Calculated properties

PBEsol on r2SCAN+rVV10 geometries run on freestanding (101)-oriented tetragonal ZrO2 (P42/nmc) thin film with a thickness of 6 cation layers, indexed on a 3.6 × 3.6 × 5.2 Å cell, with 2 H2O taken up on each face, doped with 1 Ti for Zr per 45 Å² cell, dopants in the middle layers (remark: not checked against measurements) finished: solution energy (taking up rutile TiO2 and giving off monoclinic ZrO2) = 0.278 eV per Ti